| Formula | Case | Functional | Remark | Bader charge of Ir (ground state) [e] | Bader charge of Ir (with the core hole, counting its charge) [e] |
|---|---|---|---|---|---|
| (111) surface of iridium with 25% of its fcc hollows occupied by oxygen in a 2×2 superstructure | surface Ir atom (bonded to 9 Ir, and to O of the adsorbate; 1.2 Å below the adsorbate-free surface's top heavy atom) beside intact adsorbed Mo(CO)6, coverage 0.98 per nm² | r2SCAN on r2SCAN+rVV10 geometries | partly dissociated, with a bond stretched by over 18%; at best metastable, as a reacted form is lower; a bond of the surface opens | 0.10 | -0.06 |